Simulation summary

At the DFT (r2SCAN) level, Ag2CmO4 (space group C2/c) shows a total magnetization of 6 μB per formula unit and a spontaneous magnetization of 0.76 T.

According to DFT (r2SCAN), CrCmOS$_2$ (space group C2/m, no. 12) has a total magnetization of 0.00 μB per formula unit.

At the DFT (r2SCAN) level, CmO(OH) (space group P2$_1$/m, no. 11) shows a total magnetization of 0.00 μB per formula unit.

According to DFT (r2SCAN), Cm$_2$PoO$_2$ (space group I4/mmm, no. 139) has a total magnetization of 0.00 μB per formula unit.

According to DFT (r2SCAN), CmZnSbO (space group P4/nmm, no. 129) has a total magnetization of 0.00 μB per formula unit.

According to r2SCAN+rVV10, NaCmPo$_2$ (space group R-3m, no. 166) has a total magnetization of 0.00 μB per formula unit.

According to r2SCAN+rVV10, CsAuCmTe$_3$ (space group Cmcm, no. 63) has a total magnetization of 0.00 μB per formula unit.

At the r2SCAN+rVV10 level, TlCmTe$_2$ (space group R-3m, no. 166) shows a total magnetization of 0.00 μB per formula unit.

According to DFT (r2SCAN), PaCm2O6 (space group Immm) has a total magnetization of 13 μB per formula unit, a spontaneous magnetization of 1.26 T and a spin polarization at the Fermi level of 100 %.

According to r2SCAN+rVV10, LaCm$_3$O$_4$Br$_4$ (space group Amm2, no. 38) has a total magnetization of 0.00 μB per formula unit.

According to DFT (r2SCAN), BaCm$_2$Si$_2$S$_8$ (space group Cc, no. 9) has a total magnetization of 14 μB per formula unit and a spontaneous magnetization of 0.51 T.

According to DFT (r2SCAN), Fr2RbCmF6 (space group Fm-3m) has a total magnetization of 7 μB per formula unit and a spontaneous magnetization of 0.34 T.

According to DFT (r2SCAN), Cm$_2$OS$_2$ (space group P2$_1$/c, no. 14) has a total magnetization of 0.00 μB per formula unit.

According to r2SCAN+rVV10, RbCmSe4 (space group P4/nbm) has a total magnetization of 0.00 μB per formula unit.

At the DFT (r2SCAN) level, CmPtAs (space group P-6m2) shows a total magnetization of 7.13 μB per formula unit, a spontaneous magnetization of 1.31 T and a spin polarization at the Fermi level of 28 %.

According to DFT (r2SCAN), BaMnCm$_2$S$_5$ (space group I4/mcm, no. 140) has a total magnetization of 0.00 μB per formula unit.

According to r2SCAN+rVV10, Cm$_2$CCl$_2$ (space group P-3m1, no. 164) has a total magnetization of 14 μB per formula unit, a spontaneous magnetization of 1.42 T and a spin polarization at the Fermi level of 100 %.

At the r2SCAN+rVV10 level, KCmS$_2$ (space group R-3m, no. 166) shows a total magnetization of 0.00 μB per formula unit.

According to r2SCAN+U, CuCm2O4 (space group I4/mmm) has a total magnetization of 0.00 μB per formula unit.

According to r2SCAN+rVV10, GaCm$_3$Br$_3$ (space group Pm-3m, no. 221) has a total magnetization of 0.00 μB per formula unit.

According to r2SCAN+rVV10, YbCmSe$_3$ (space group Cmcm, no. 63) has a total magnetization of 6.14 μB per formula unit, a spontaneous magnetization of 0.56 T and a spin polarization at the Fermi level of 73 %.

According to DFT (r2SCAN), CmHSe (space group P-6m2, no. 187) has a total magnetization of 0.00 μB per formula unit.

At the DFT (r2SCAN) level, Cm$_2$AsS (space group R-3m, no. 166) shows a total magnetization of 0.00 μB per formula unit.

According to DFT (r2SCAN), Fr2KCmF6 (space group I4/m) has a total magnetization of 7 μB per formula unit and a spontaneous magnetization of 0.36 T.

According to r2SCAN+U, Ra$_2$Cu$_2$CmNbO$_8$ (space group P4/mmm, no. 123) has a total magnetization of 0.00 μB per formula unit.

According to r2SCAN+rVV10, NpCmPo$_6$ (space group Amm2, no. 38) has a total magnetization of 3.85 μB per formula unit, a spontaneous magnetization of 0.16 T and a spin polarization at the Fermi level of 23 %.

At the r2SCAN+rVV10 level, RaCm2Si2S8 (space group Cc) shows a total magnetization of 14 μB per formula unit and a spontaneous magnetization of 0.51 T.

At the DFT (r2SCAN) level, Cm6HfO12 (space group R-3) shows a total magnetization of 40 μB per formula unit, a spontaneous magnetization of 1.67 T and a spin polarization at the Fermi level of 100 %.

At the DFT (r2SCAN) level, Ra$_2$CmTaO$_6$ (space group Fm-3m, no. 225) shows a total magnetization of 7 μB per formula unit and a spontaneous magnetization of 0.50 T.

At the DFT (r2SCAN) level, BaCuCmO2(BO3) (space group P4bm) shows a total magnetization of 0.00 μB per formula unit.

At the DFT (r2SCAN) level, AcCm3N4 (space group Amm2) shows a total magnetization of 21 μB per formula unit and a spontaneous magnetization of 1.76 T.

According to r2SCAN+rVV10, KCmNb$_6$Cl$_{18}$ (space group R3, no. 146) has a total magnetization of 7 μB per formula unit and a spontaneous magnetization of 0.13 T.